r2SCAN meta-GGA predicts that LiTl₃O₂ [C2/m, #12] has a splitting between the top two valence bands at the VBM of 0.60 eV.